| compound | symmetry | method | result |
|---|---|---|---|
| orthorhombic CuGa$_{2}$In | #63 | r2SCAN meta-GGA | G 12.0 GPa; Young modulus 34.1 GPa; Poisson ratio (ν) 0.42; ρ$_{calc}$ 7.52 g/cc; K 73.1 GPa; Ranganathan–Ostoja-Starzewski anisotropy index 3.2 |
| Y4ZrSb5 | I4/m | r2SCAN+rVV10 | average QTAIM charge of Y 1.70 e; average QTAIM charge of Zr 1.61 e; average QTAIM charge of Sb -1.69 e |